Calculated properties

AlAu4Mg2Sr in #166, (10-10) face, 3.9-Å-thick slab by HSE (remark: doubtful: it includes the strain energy of another functional's geometry) -> surface energy σ 0.84 J/m2